DFT results

| formula | symmetry | case | functional | remark | lowest optical-branch frequency at the BZ center (negative for an imaginary mode) [1/cm] |
|---|---|---|---|---|---|
| CoCuSn8 | C222 | on the lattice of CuPtSn8 | DFT-PBEsol | - | 38.32 |
| LaMnSi2 | Cmcm | - | DFT-r2SCAN | - | 101.6 |
| TiSSe | #31 | - | r2SCAN+rVV10 | - | 20.17 |
| NiPtCo2Fe2 | #123 | - | PET-OMat-S (machine-learned potential) | - | 98.02 |
| Sn4Cu2In | #166 | - | SevenNet-0 (machine-learned potential) | - | 33.16 |
| AgCa2LiBr6 | #146 | - | PBEsol+D3 | - | 44.23 |
| Al6CuIrTi | #99 | - | PET-OMat-S (machine-learned potential) | - | 91.76 |
| iron monoaluminide (FeAl) | #74 | at 4 GPa | DFT-HSE06 | doubtful: the cells may differ in a second way, such as a distortion that only some of them made, so their differences needn't come from the stated change | 126.9 |